{"formula": "N on O's site in amorphous In-Ga-Zn oxide (In:Ga:Zn = 2:3:1)", "case": "at an O site originally bonded to Ga at 1.86 Å, Ga at 2.06 Å, In at 2.20 Å, In at 2.23 Å", "xc": "HSE", "remark": "a learned potential made the glass; not checked against measurements, and a related check on crystals missed; one site in one model", "transition level above valence band (+1/-1) [eV]": 1.63}
{"formula": "surface reaction RuO(Me-amd)(ads) → Ru(Me-amd)(ads) + O(ads) on Ru(101̄1)", "case": "Me-amd: N,N'-dimethylacetamidinate", "xc": "optB88-vdW//rev-vdW-DF2", "remark": "this method puts whole depositions too far uphill", "reaction energy (each species adsorbed separately) [eV]": 0.04}
{"formula": "AlLa₃", "sg": "Pm3̄m", "case": "r2SCAN-relaxed structure", "xc": "r2SCAN + spin-orbit coupling", "remark": "the lattice has imaginary phonons at 295 K in one or more functionals", "mean Fermi velocity [×10⁵ m/s]": 3.92}
{"formula": "methyl-terminated amorphous SiO₂ with residual OH (2.8 Si-CH₃ and 1.4 OH per nm²), a model of SiOCH", "case": "reaction ethanedithiol → C2H5S2* + H* (by S-H scission, opening one of the surface's Si-O bonds; ethanedithiol = 1,2-ethanedithiol), 10 Pa gas pressure, 1.45 nm² cell", "xc": "transition-state theory on ωB97M-V//r2SCAN+rVV10", "remark": "r2SCAN+rVV10 missed its lab check on sticking probabilities; one patch of a glass that a learned potential made; the slab may have a lower form", "Arrhenius activation energy of the reaction from the adsorbed state (250 °C) [eV]": 1.55, "log10 of the rate constant of the reaction from the adsorbed state in s⁻¹ (250 °C)": -3.1, "log10 of the reverse rate constant in s⁻¹ (250 °C)": 2.7, "log10 of the forward rate per site in s⁻¹, ignoring the reverse reaction (250 °C)": -8.4}
{"formula": "3C-SiC", "sg": "F-43m", "case": "Li on C's site", "xc": "r2SCAN with HSE06 band edges", "remark": "an unsure finite-size correction", "transition level above valence band (+3/+2) [eV]": 1.38, "transition level below conduction band (+3/+2) [eV]": 0.85}
{"formula": "gaseous MgH(iPr)", "case": "name: hydrido(isopropyl)magnesium", "xc": "B2GP-PLYP-D3(BJ)//ωB97X-D3(BJ)", "remark": "not checked against measurements", "vertical ionization energy [eV]": 8.15, "adiabatic ionization energy [eV]": 7.50, "adiabatic electron affinity [eV]": 0.13, "anion vertical detachment energy [eV]": 0.58}
{"formula": "the gas-phase dissociative electron attachment e⁻ + V(OH)4 → V(OH)3 + OH⁻", "xc": "CCSD(T)//ωB97X-D3(BJ)", "remark": "not checked against measurements; some of this molecule's thresholds have a large triples correction", "thermochemical threshold energy at 0 K [eV]": 2.26}
{"formula": "gas-phase reaction MoOF4 + SiF(OH)(OSiH3)2 → Mo(OSiF(OSiH3)2)(OH)F4", "case": "second reactant: a molecular model of a silanol beside a fluoride; surface modeled: silica", "xc": "PW6B95-D3(BJ)//ωB97X-D3(BJ)", "remark": "not checked against measurements", "reaction enthalpy at 298 K [kJ/mol]": 11.4}
{"formula": "MoO₂Br₂* + Si* -> MoO₂Br* + SiBr* step on the Si-terminated Mo₃Si(110) slab", "xc": "rev-vdW-DF2", "remark": "the saddle has no imaginary mode on a rigid slab; the barrier may be too low, as DFT didn't follow the whole path", "Mo-Br distance in the transition state (breaking bond) [Å]": 4.40, "Br-Si distance in the transition state (forming bond) [Å]": 2.31, "net Bader charge on the adsorbate in the transition state [e]": -2.48, "zero-point correction to the forward barrier [eV]": -0.01}
{"formula": "substrate-free film of 6 cation layers cut parallel to (101̄0) from a wurtzite-type GaN crystal (P63mc)", "case": "2×1 slab, coverage of 3 H₂O per 33 Å² on each face", "xc": "one-shot HSE06 on r2SCAN+rVV10 orbitals and geometries", "remark": "not checked against measurements", "energy relative to the bulk wurtzite (P63mc) phase and free H2O at 0 K [meV per cation]": -134.8}
{"formula": "acetic acid adsorbed on β-Si3N4(0001) with 6.0 NH2 and 6.0 NH per nm²", "case": "not dissociated, surface concentration 0.67E14 cm-2", "xc": "RPBE-D3//r2SCAN+rVV10", "remark": "not checked against measurements", "adsorption energy (negative if bound) [eV]": -0.72}
{"formula": "Pca2₁ ZrO₂ with 6.25% Ga on cation sites, compensated by vacancies on 1.56% of O sites", "case": "(001) film, 0% biaxial strain, Zr₃₀Ga₂O₆₃ SQS cell, single domain, axis 1 = long axis, axis 3 ∥ P (fluorite reference)", "xc": "r2SCAN+rVV10", "remark": "not checked against measurements", "piezoelectric constant d33,f of a clamped film (along its normal) [pm/V]": -3.39}
{"formula": "a 6-atom Ir cluster on bare wurtzite ZnO(10-10)", "case": "unreacted with the surface", "xc": "rev-vdW-DF2", "remark": "the same calculation in r2SCAN+rVV10 missed its lab check; a larger cell may hold a lower, longer shape; rests on an intact structure that is metastable against reacting with the surface; the flat form isn't level", "energy of the heaped or upright form less the flat-lying form [eV]": 0.04}
{"formula": "clean (100)-oriented TiN surface", "case": "reaction Ru(EtCp)2 → C14H17Ru* + H* (by C-H scission, with the H going to the surface's N; Ru(EtCp)2 = bis(ethylcyclopentadienyl)ruthenium), cell footprint 1.16 nm²", "xc": "RPBE//r2SCAN+rVV10", "remark": "r2SCAN+rVV10 missed its lab check on barriers; crowded by its periodic images; its electronic state is in doubt", "activation barrier (from the adsorbed state) [eV]": 1.51}
{"formula": "elementary step SiH₂N(CH₃)₂* + * → SiHN(CH₃)₂* + H* on Mo(110)", "xc": "rev-vdW-DF2", "remark": "not checked against measurements", "reaction energy (each species adsorbed separately) [eV]": -0.31}
{"formula": "gaseous OAc", "case": "name: the neutral radical of the acetato ligand", "xc": "B2GP-PLYP-D3(BJ)//ωB97X-D3(BJ)", "adiabatic electron affinity [eV]": 3.16}
{"formula": "amorphous InGaZnO4", "case": "Ga atom (neighbours O at 1.78, 1.85 and 1.89 Å; nearest metal Ga at 3.00 Å; 1.9 Å from the defect) with the most spin in its sphere at an O vacancy (charge +1; the missing O was bonded to 1 In, 1 Ga and 2 Zn; nearest metals Ga at 1.9 Å, Zn at 2.2 Å, Zn at 2.3 Å, In at 2.5 Å and Zn at 3.3 Å)", "xc": "HSE06 on r2SCAN geometries", "remark": "not checked against measurements; a learned potential made the glass; it may ionize in a larger cell; this method's Ga and In couplings were 30 to 70% too small in two measured radicals; the isotropic part lacks core polarization; this form is never the stable one in HSE06", "isotropic ⁶⁹Ga hyperfine coupling [MHz]": 1636, "principal ⁶⁹Ga hyperfine value (smallest in size) [MHz]": 1572, "principal ⁶⁹Ga hyperfine value (middle in size) [MHz]": 1574, "principal ⁶⁹Ga hyperfine value (largest in size) [MHz]": 1760}
{"formula": "bare W(110)", "case": "surface W atom (bonded to 10 W, and to 2 Cl of the adsorbate; 0.1 Å above the adsorbate-free surface's top heavy atom) beside the adsorbed product of the step MoCl3* → MoCl2* + Cl* (earlier: MoCl5 dissociates at its bond to Cl, then the fragment gives Cl to the face), coverage 0.88 per nm²", "xc": "r2SCAN ΔSCF on r2SCAN+rVV10 geometries", "remark": "its lab check passed, but had no case like this; one Cl had left the Mo atom beforehand, which the equation doesn't show; the product may have lower forms", "core-level W 4f7/2 binding energy (from the Fermi level, calibrated to one measured line) [eV]": 31.48, "core-level W 4f7/2 binding-energy shift (relative to the substrate's own line) [eV]": 0.09, "initial-state part of the W 4f7/2 shift (relative to the substrate's own line) [eV]": 0.34, "final-state (screening) part of the W 4f7/2 shift (relative to the substrate's own line) [eV]": -0.25}
{"formula": "LaNi4B", "sg": "P6/mmm", "case": "r2SCAN structure", "xc": "HSE", "product ρλ of resistivity and mean free path (constant mean free path, along a) [×10⁻¹⁶ Ω m²]": 37.2, "product ρλ of resistivity and mean free path (constant mean free path, along c) [×10⁻¹⁶ Ω m²]": 8.97, "product ρλ of resistivity and mean free path (constant mean free path, from the conductivity's mean over directions) [×10⁻¹⁶ Ω m²]": 18.2}
{"formula": "full-Heusler AlScAu₂", "xc": "RPBE", "remark": "not checked against measurements; the lattice has imaginary phonons at 295 K in one or more functionals", "Fermi surface area summed over both spins [Å⁻²]": 28.9, "mean Fermi velocity [×10⁵ m/s]": 7.69, "density of states at the Fermi level [states/(eV atom)]": 0.502}
{"formula": "free-standing Al₂O₃(100) (θ parent phase, C2/m, thickness of 8 cation layers)", "case": "indices in the a, b, c = 11.8, 2.9, 5.6 Å setting, adsorbate-free", "xc": "HSE06 on r2SCAN+rVV10 geometries", "remark": "this method missed its lab check; the k-mesh can miss a band edge", "ionisation energy (from the bulk band edge, mean of both faces) [eV]": 7.81}
{"formula": "SiCl₂CH₃ on Co(0001)", "xc": "rev-vdW-DF2", "net Bader charge on the adsorbate [e]": -0.14, "work function change on adsorption (one adsorbate per 0.85 nm²) [eV]": -0.48, "highest harmonic wavenumber of the adsorbate [cm-1]": 3033}
{"formula": "dicobalt hexacarbonyl tert-butylacetylene adsorbed on Ir(111), with a quarter layer of O in fcc hollows (2×2)", "case": "coverage 0.98 per nm², intact", "xc": "r2SCAN+rVV10", "remark": "at best metastable, as a reacted form is lower in r2SCAN+rVV10", "shortest bond from adsorbate C to surface Ir [Å]": 2.07, "largest change in Co-C bond length on adsorption [Å]": 0.194, "largest change in C-H bond length on adsorption [Å]": 0.150, "largest change in C-C bond length on adsorption [Å]": 0.035}
{"formula": "reaction H₂O* + Cl* → HCl* + OH* on Al-terminated Al₃Ti(110)", "xc": "r2SCAN+rVV10//rev-vdW-DF2", "remark": "the same calculation in rev-vdW-DF2 missed its lab check; a lower minimum lies just before the saddle", "activation barrier from the separately adsorbed reactants [eV]": 0.65}
{"formula": "an adlayer of C6H6 on Mo/N-terminated β-Mo2N(001)", "case": "1.08 nm² cell", "xc": "r2SCAN+rVV10//rev-vdW-DF2", "remark": "not checked against measurements; at best metastable in rev-vdW-DF2; a forced packing, past saturation", "mean adsorption energy per adsorbate (negative if bound) (3.7 per nm²) [eV]": -0.87}
{"formula": "β-Ga₂O₃", "case": "V(Ga)–F(O) center, charge -1, spin 1/2, on the Ga site with 4 O at a mean 1.84 Å and the O site with 3 Ga at a mean 1.91 Å, about Cs symmetry, nucleus: Ga with 6 O at 1.91 to 2.09 Å, 1.97 Å from the atom with the most spin, mean of 2 alike", "xc": "r2SCAN on HSE06 geometries", "remark": "the isotropic part lacks core polarization; in a test radical the isotropic part was over 25% off the all-electron value", "isotropic ⁶⁹Ga hyperfine coupling a [MHz]": -90.3, "axial ⁶⁹Ga hyperfine coupling b (A∥ = a + 2b) [MHz]": -0.82}
{"formula": "the reaction C2H6* → C2H5* + H* on Ru/Si-terminated CsCl-type RuSi(110)", "xc": "rev-vdW-DF2", "remark": "not checked against measurements", "reaction energy (each species adsorbed separately) [eV]": 0.54}
{"formula": "gas-phase Mo(C₂H₄)⁺ production via e⁻ + Mo(C₂H₄)(CO) → Mo(C₂H₄)⁺ + CO + 2e⁻", "xc": "ωB97M-V//ωB97X-D3(BJ)", "remark": "not checked against measurements; a ground state's spin is unsure", "thermochemical threshold energy at 0 K [eV]": 7.34}
{"formula": "butanal adsorbed on hydroxylated monoclinic HfO2(-111), with 2.3 terminal OH and 2.3 bridging OH per nm²", "case": "not dissociated, surface concentration 0.76E14 cm-2", "xc": "r2SCAN+rVV10", "remark": "a bond of the surface opens", "net Bader charge on the adsorbate [e]": -0.13, "vacuum level shift on adsorption [eV]": -0.04}
{"formula": "wurtzite AlN", "sg": "P6₃mc", "case": "vanadium incorporated on the Al sublattice, defect charge +2, concentration 1e20 cm⁻³, carrier-phonon scattering not included", "xc": "HSE06 (partly with r2SCAN force constants) + T-matrix and Boltzmann transport", "remark": "the same calculation in r2SCAN missed its lab check on dopants that give free carriers", "mean phonon-defect scattering rate from the mass change alone (2 THz) [ns⁻¹]": 0.10, "mean phonon-defect scattering rate from the mass change alone (3 THz) [ns⁻¹]": 0.59, "mean phonon-defect scattering rate from the mass change alone (4 THz) [ns⁻¹]": 2.4, "mean phonon-defect scattering rate from the mass change alone (6 THz) [ns⁻¹]": 32, "mean phonon-defect scattering rate from the mass change alone (8 THz) [ns⁻¹]": 46, "mean phonon-defect scattering rate from the mass change alone (12 THz) [ns⁻¹]": 36}
{"formula": "non-crystalline SiCN hydrogenated to 39 at.% H (cell formula Si₃₆N₂₂C₂₈H₅₄)", "case": "reaction Si-H + H2 → Si-H + H2 of one molecule with one Si-H bond, Si–H 1.49 Å, one bond taken as typical, target Si bearing 1 H, 1 N and 2 C, outgoing H linked to 1 Si", "xc": "r2SCAN on r2SCAN+rVV10 geometries", "remark": "the same calculation in r2SCAN+rVV10 missed its lab check on reaction energies; the glass is a bond-switching model; an exchange, so it measures only a rearrangement of the glass", "reaction energy (from the free gas and the empty glass, with the by-product removed to the gas, negative if favourable) [eV]": 0.00}
{"formula": "N on O's site in amorphous In-Ga oxide (In:Ga = 3:1)", "case": "charge +1, as N bonded to an O, with O bonded to In at 2.22 Å, In at 2.22 Å, and N bonded to Ga at 1.97 Å, In at 2.20 Å, In at 2.21 Å", "xc": "r²SCAN", "remark": "a learned potential made the glass", "O-N bond length [Å]": 1.489, "highest harmonic wavenumber of the defect's atoms, with the host held [cm-1]": 840, "Bader charge of that O [e]": -0.90, "Bader charge of that N [e]": -0.87}